| Crystal | Case | Functional | Remark | Result |
|---|---|---|---|---|
| indium–xenon neutral-atom pair in isolation | projectile: Xe, target: In at rest, energy: lab frame, scattering: classical, potential: repulsive part, state: lowest found | scalar-relativistic r²SCAN | not checked against measurements | nuclear stopping cross section at 214 eV 627 eV Å²; nuclear stopping cross section at 643 eV 1190 eV Å²; nuclear stopping cross section at 2143 eV 2250 eV Å²; nuclear stopping cross section at 6430 eV 3610 eV Å² |
| sulfur–osmium neutral-atom pair in isolation | projectile: Os, target: S at rest, energy: lab frame, scattering: classical, potential: repulsive part, state: lowest found | scalar-relativistic r²SCAN | not checked against measurements | nuclear stopping cross section at 693 eV 675 eV Å²; nuclear stopping cross section at 2080 eV 1300 eV Å²; nuclear stopping cross section at 6934 eV 2330 eV Å²; nuclear stopping cross section at 20801 eV 3580 eV Å² |
| an isolated pair of neutral He and Tc atoms | lowest electronic state found, classical scattering by the repulsive part of the potential, Tc striking He at rest, by laboratory energy | scalar-relativistic r²SCAN | not checked against measurements | nuclear stopping cross section at 2546 eV 299 eV Å²; nuclear stopping cross section at 7638 eV 462 eV Å²; nuclear stopping cross section at 25461 eV 631 eV Å²; nuclear stopping cross section at 76383 eV 662 eV Å² |
| selenium–iodine neutral-atom pair in isolation | projectile: I, target: Se at rest, energy: lab frame, scattering: classical, potential: repulsive part, state: lowest found | scalar-relativistic r²SCAN | not checked against measurements | nuclear stopping cross section at 261 eV 640 eV Å²; nuclear stopping cross section at 782 eV 1190 eV Å²; nuclear stopping cross section at 2607 eV 2180 eV Å²; nuclear stopping cross section at 7821 eV 3410 eV Å² |
| carbon–silver neutral-atom pair in isolation | projectile: Ag, target: C at rest, energy: lab frame, scattering: classical, potential: repulsive part, state: lowest found | scalar-relativistic r²SCAN | not checked against measurements | nuclear stopping cross section at 998 eV 441 eV Å²; nuclear stopping cross section at 2994 eV 792 eV Å²; nuclear stopping cross section at 9981 eV 1300 eV Å²; nuclear stopping cross section at 29942 eV 1700 eV Å² |
| beryllium–barium neutral-atom pair in isolation | projectile: Ba, target: Be at rest, energy: lab frame, scattering: classical, potential: repulsive part, state: lowest found | scalar-relativistic r²SCAN | not checked against measurements | nuclear stopping cross section at 1624 eV 539 eV Å²; nuclear stopping cross section at 4871 eV 833 eV Å²; nuclear stopping cross section at 16238 eV 1210 eV Å²; nuclear stopping cross section at 48714 eV 1480 eV Å² |
| selenium–iridium neutral-atom pair in isolation | projectile: Se, target: Ir at rest, energy: lab frame, scattering: classical, potential: repulsive part, state: lowest found | scalar-relativistic r²SCAN | not checked against measurements | nuclear stopping cross section at 141 eV 274 eV Å²; nuclear stopping cross section at 423 eV 547 eV Å²; nuclear stopping cross section at 1411 eV 1040 eV Å²; nuclear stopping cross section at 4233 eV 1730 eV Å² |
| germanium–platinum neutral-atom pair in isolation | projectile: Pt, target: Ge at rest, energy: lab frame, scattering: classical, potential: repulsive part, state: lowest found | scalar-relativistic r²SCAN | not checked against measurements | nuclear stopping cross section at 369 eV 675 eV Å²; nuclear stopping cross section at 1106 eV 1340 eV Å²; nuclear stopping cross section at 3686 eV 2520 eV Å²; nuclear stopping cross section at 11058 eV 4240 eV Å² |
| iron–germanium neutral-atom pair in isolation | projectile: Ge, target: Fe at rest, energy: lab frame, scattering: classical, potential: repulsive part, state: lowest found | scalar-relativistic r²SCAN | not checked against measurements | nuclear stopping cross section at 230 eV 405 eV Å²; nuclear stopping cross section at 690 eV 761 eV Å²; nuclear stopping cross section at 2301 eV 1320 eV Å²; nuclear stopping cross section at 6902 eV 2020 eV Å² |
| calcium–xenon neutral-atom pair in isolation | projectile: Xe, target: Ca at rest, energy: lab frame, scattering: classical, potential: repulsive part, state: lowest found | scalar-relativistic r²SCAN | not checked against measurements | nuclear stopping cross section at 428 eV 810 eV Å²; nuclear stopping cross section at 1283 eV 1400 eV Å²; nuclear stopping cross section at 4276 eV 2270 eV Å²; nuclear stopping cross section at 12828 eV 3370 eV Å² |
| an isolated pair of neutral H and Ar atoms | lowest electronic state found, classical scattering by the repulsive part of the potential, H striking Ar at rest, by laboratory energy | scalar-relativistic r²SCAN | not checked against measurements | nuclear stopping cross section at 103 eV 3.92 eV Å²; nuclear stopping cross section at 308 eV 4.82 eV Å²; nuclear stopping cross section at 1025 eV 4.45 eV Å²; nuclear stopping cross section at 3076 eV 3.45 eV Å² |
| an isolated pair of neutral Be and Y atoms | lowest electronic state found, classical scattering by the repulsive part of the potential, Y striking Be at rest, by laboratory energy | scalar-relativistic r²SCAN | not checked against measurements | nuclear stopping cross section at 1087 eV 427 eV Å²; nuclear stopping cross section at 3260 eV 663 eV Å²; nuclear stopping cross section at 10865 eV 948 eV Å²; nuclear stopping cross section at 32595 eV 1110 eV Å² |
| germanium–technetium neutral-atom pair in isolation | projectile: Ge, target: Tc at rest, energy: lab frame, scattering: classical, potential: repulsive part, state: lowest found | scalar-relativistic r²SCAN | not checked against measurements | nuclear stopping cross section at 174 eV 370 eV Å²; nuclear stopping cross section at 523 eV 695 eV Å²; nuclear stopping cross section at 1742 eV 1250 eV Å²; nuclear stopping cross section at 5225 eV 2040 eV Å² |
| an isolated pair of neutral Rh and Pd atoms | lowest electronic state found, classical scattering by the repulsive part of the potential, Rh striking Pd at rest, by laboratory energy | scalar-relativistic r²SCAN | not checked against measurements | nuclear stopping cross section at 197 eV 466 eV Å²; nuclear stopping cross section at 590 eV 914 eV Å²; nuclear stopping cross section at 1967 eV 1790 eV Å²; nuclear stopping cross section at 5901 eV 2960 eV Å² |
| strontium–platinum neutral-atom pair in isolation | projectile: Sr, target: Pt at rest, energy: lab frame, scattering: classical, potential: repulsive part, state: lowest found | scalar-relativistic r²SCAN | not checked against measurements | nuclear stopping cross section at 145 eV 308 eV Å²; nuclear stopping cross section at 435 eV 616 eV Å²; nuclear stopping cross section at 1449 eV 1200 eV Å²; nuclear stopping cross section at 4347 eV 1980 eV Å² |
| argon–zirconium neutral-atom pair in isolation | projectile: Zr, target: Ar at rest, energy: lab frame, scattering: classical, potential: repulsive part, state: lowest found | scalar-relativistic r²SCAN | not checked against measurements | nuclear stopping cross section at 328 eV 593 eV Å²; nuclear stopping cross section at 985 eV 1050 eV Å²; nuclear stopping cross section at 3284 eV 1720 eV Å²; nuclear stopping cross section at 9851 eV 2470 eV Å² |
| an isolated pair of neutral Br and Pd atoms | lowest electronic state found, classical scattering by the repulsive part of the potential, Br striking Pd at rest, by laboratory energy | scalar-relativistic r²SCAN | not checked against measurements | nuclear stopping cross section at 175 eV 387 eV Å²; nuclear stopping cross section at 525 eV 760 eV Å²; nuclear stopping cross section at 1751 eV 1420 eV Å²; nuclear stopping cross section at 5253 eV 2220 eV Å² |
| carbon–rubidium neutral-atom pair in isolation | projectile: Rb, target: C at rest, energy: lab frame, scattering: classical, potential: repulsive part, state: lowest found | scalar-relativistic r²SCAN | not checked against measurements | nuclear stopping cross section at 812 eV 453 eV Å²; nuclear stopping cross section at 2435 eV 763 eV Å²; nuclear stopping cross section at 8116 eV 1130 eV Å²; nuclear stopping cross section at 24347 eV 1440 eV Å² |
| potassium–gold neutral-atom pair in isolation | projectile: K, target: Au at rest, energy: lab frame, scattering: classical, potential: repulsive part, state: lowest found | scalar-relativistic r²SCAN | not checked against measurements | nuclear stopping cross section at 120 eV 146 eV Å²; nuclear stopping cross section at 360 eV 273 eV Å²; nuclear stopping cross section at 1199 eV 504 eV Å²; nuclear stopping cross section at 3596 eV 788 eV Å² |
| an isolated pair of neutral Ne and K atoms | lowest electronic state found, classical scattering by the repulsive part of the potential, K striking Ne at rest, by laboratory energy | scalar-relativistic r²SCAN | not checked against measurements | nuclear stopping cross section at 294 eV 344 eV Å²; nuclear stopping cross section at 881 eV 545 eV Å²; nuclear stopping cross section at 2938 eV 847 eV Å²; nuclear stopping cross section at 8813 eV 1020 eV Å² |
| an isolated pair of neutral Ca and Hg atoms | lowest electronic state found, classical scattering by the repulsive part of the potential, Ca striking Hg at rest, by laboratory energy | scalar-relativistic r²SCAN | not checked against measurements | nuclear stopping cross section at 120 eV 155 eV Å²; nuclear stopping cross section at 360 eV 285 eV Å²; nuclear stopping cross section at 1200 eV 522 eV Å²; nuclear stopping cross section at 3599 eV 822 eV Å² |
| an isolated pair of neutral Ru and Te atoms | lowest electronic state found, classical scattering by the repulsive part of the potential, Ru striking Te at rest, by laboratory energy | scalar-relativistic r²SCAN | not checked against measurements | nuclear stopping cross section at 179 eV 476 eV Å²; nuclear stopping cross section at 538 eV 926 eV Å²; nuclear stopping cross section at 1792 eV 1720 eV Å²; nuclear stopping cross section at 5376 eV 2810 eV Å² |
| scandium–iridium neutral-atom pair in isolation | projectile: Ir, target: Sc at rest, energy: lab frame, scattering: classical, potential: repulsive part, state: lowest found | scalar-relativistic r²SCAN | not checked against measurements | nuclear stopping cross section at 528 eV 647 eV Å²; nuclear stopping cross section at 1583 eV 1280 eV Å²; nuclear stopping cross section at 5276 eV 2450 eV Å²; nuclear stopping cross section at 15827 eV 3930 eV Å² |
| yttrium–lutetium neutral-atom pair in isolation | projectile: Y, target: Lu at rest, energy: lab frame, scattering: classical, potential: repulsive part, state: lowest found | scalar-relativistic r²SCAN | not checked against measurements | nuclear stopping cross section at 151 eV 334 eV Å²; nuclear stopping cross section at 452 eV 644 eV Å²; nuclear stopping cross section at 1508 eV 1220 eV Å²; nuclear stopping cross section at 4524 eV 2040 eV Å² |